Crystal  System  Theory  Remark  Mean harmonic wavenumber weighted by IR intensity [cm-1]  Anharmonic vibrational frequency in the Morse approximation [cm-1]  Harmonic freq. (deuterated, H → D) [cm-1]
α-cristobalite SiO2(101) with 4.9 single silanols per nm²  band of the O-H stretch of OH bonded to In (2 modes per cell) at the reacting site before the step In-O-H* + HfCl4 → In-O-HfCl3* + HCl (earlier: InMe3 binds at O-H and loses Me as CH4, then H2O replaces the grafted group's Me with OH, releasing CH4 (twice)), 1.6 nm² cell  r²SCAN+rVV10  such values missed their lab check in r2SCAN+rVV10  3808  3623  2773